Simulation summary

Task: estimate the r2SCAN result for Li₂Co₂Rh₂Ga₅ [Pmmn, #59] (remark: the magnetic order is undecided).
Answer: net magnetization 0.28 μB/atom

Task: estimate the r2SCAN+U result for Mn₃Fe₉O₁₆ [Pm, #6].
Answer: net magnetization 0.68 μB/atom